First-principles data

compound & case & method & remark & result \\
\hline
dissociation of adsorbed Ti(NH3)Br2 into adsorbed Ti(NH3)Br and Br on the N/Ti-terminated TiN(100) surface & - & harmonic transition-state theory on r2SCAN+rVV10//rev-vdW-DF2 & the same calculation in rev-vdW-DF2 missed its lab check on barriers; a lower minimum than the products' lies just after the saddle & log10 of the reverse rate constant in s⁻¹ at 300 °C, per site at unit coverages 13.1 \\
*Ir(C2H5)(CO)3 + *H → *Ir(CO)3 + *C2H6 on Ir(111) & - & harmonic transition-state theory on RPBE//rev-vdW-DF2 & the barrier may be far too high, as the path may not begin at the reactant's lowest pose; only an estimate, as no saddle converged & log10 of the reverse rate constant in s⁻¹ at 300 °C, per site at unit coverages -1.4 \\
reaction Mo((CH3)3CN)2(N(CH3)2)2* → Mo((CH3)3CN)(N(CH3)2)2* + (CH3)3CN* on Mo(110) precovered with 9.1 O per nm² & simulation cell of 1.75 nm² in the surface plane & harmonic transition-state theory on r2SCAN+rVV10//rev-vdW-DF2 & the same calculation in rev-vdW-DF2 missed its lab check on clean surfaces' barriers & log10 of the reverse rate constant in s⁻¹ at 300 °C, per site at unit coverages -13.9; log10 of the probability of reaction per impinging gas molecule at 300 °C, provided the layer does not block it 0.0 \\
O loss from RuO(acac)* to give Ru(acac)* and O* on Ru(10-11) & acac: acetylacetonate & harmonic transition-state theory on RPBE//rev-vdW-DF2 & close to its periodic image, so may depend on the cell's size & log10 of the reverse rate constant in s⁻¹ at 300 °C, per site at unit coverages 7.0 \\
the reaction SiH2I2* → SiHI2* + H* on Si-terminated HfSi(210) (axes b < c < a) & - & harmonic transition-state theory on rev-vdW-DF2 & this method missed its lab check on barriers; an adsorbate has partly split; it probably has a faster way to split & log10 of the reverse rate constant in s⁻¹ at 300 °C, per site at unit coverages 7.3 \\
SiI2N(C(CH3)(NCH(CH3)2))(CH(CH3)2)* → iPr-amd* + SiI2* on the Ni-terminated δ-Ni2Si(100) surface (axes b < a < c) & iPr-amd: N,N'-diisopropylacetamidinate & harmonic transition-state theory on rev-vdW-DF2 & this method missed its lab check on barriers; a bond is so stretched that an adsorbate may be little more than its pieces & log10 of the reverse rate constant in s⁻¹ at 300 °C, per site at unit coverages 1.7 \\
the reaction SiCl4* → SiCl3* + Cl* on Co/Si-terminated CoSi2(110) & - & harmonic transition-state theory on RPBE//rev-vdW-DF2 & the saddle is mainly another motion than the bond's breaking & log10 of the reverse rate constant in s⁻¹ at 300 °C, per site at unit coverages 0.5; reactive sticking coefficient at 300 °C (log10) -13.3 \\
SiH3Cl* dissociation into SiH3* and Cl* on the Si-terminated C49-TiSi2(021) surface (a < c < b) & - & harmonic transition-state theory on RPBE//rev-vdW-DF2 & further bonds break past the saddle & log10 of the reverse rate constant in s⁻¹ at 300 °C, per site at unit coverages 2.8; reactive sticking coefficient at 300 °C (log10) -7.3 \\